Task: estimate the r²SCAN+rVV10 result for TlAuS in Pnma.
Answer: calculated density 9.50 g/cm³, energy relative to competing phases 27 meV atom⁻¹ and cohesive energy E$_{c}$ 3.36 eV per atom

Task: estimate the r²SCAN result for CRu$_{2}$V$_{2}$ in P6$_{3}$/mmc, hexagonal.
Answer: calculated density 8.87 g/cm³, cohesive energy E$_{c}$ 6.03 eV per atom and density of states at the Fermi energy 0.68 per eV per atom

Q: What does r²SCAN give for Al$_{2}$MgN$_{4}$Ti in P$\bar{3}$m1, trigonal?
A: The ΔH$_{f}$ is -1.45 eV per atom.

Task: estimate the r²SCAN result for Cr$_{3}$O$_{5}$ in C2/c, monoclinic.
Answer: ΔH$_{f}$ -2.33 eV per atom

Q: What does r²SCAN+rVV10 give for BeCl$_{3}$Cs in Pnma, orthorhombic?
A: The calculated density is 3.04 g/cm³, the energy relative to competing phases is 11 meV atom⁻¹ and the cohesive energy E$_{c}$ is 3.76 eV per atom.

Task: estimate the r²SCAN+rVV10 result for Be$_{2}$Mn$_{3}$N in C2/m, monoclinic.
Answer: V/N 10.6 Å^3/atom

Q: What does r²SCAN give for RbCu2H3 in Cmcm?
A: The calculated density is 3.80 g/cm³, the energy relative to competing phases is 37 meV atom⁻¹ and the cohesive energy E$_{c}$ is 2.68 eV per atom.

Task: estimate the r²SCANh result for O$_{6}$SnSr$_{2}$Ti in Fm$\bar{3}$m, cubic.
Answer: calculated smallest direct gap 4.54 eV, calculated density 5.80 g/cm³ and energy relative to competing phases 15 meV atom⁻¹

Q: What does r²SCAN+rVV10 give for CaPbPt$_{2}$ in P6$_{3}$/mmc, hexagonal?
A: The calculated density is 12.66 g/cm³, the cohesive energy E$_{c}$ is 5.00 eV per atom and the density of states at the Fermi energy is 0.48 per eV per atom.

Task: estimate the HSE result for AuCl$_{6}$Cs$_{2}$Li in I4/mmm, tetragonal.
Answer: calculated band gap E$_{g}$ 2.33 eV

Task: estimate the r²SCAN+rVV10 result for Cl$_{3}$FeH$_{4}$N in Cm, monoclinic.
Answer: calculated density 2.44 g/cm³, energy relative to competing phases -3 meV atom⁻¹ and cohesive energy E$_{c}$ 3.41 eV per atom

Q: What does HSE give for Cu$_{3}$I$_{6}$Sb in P31m, trigonal?
A: The calculated smallest direct gap is 2.23 eV.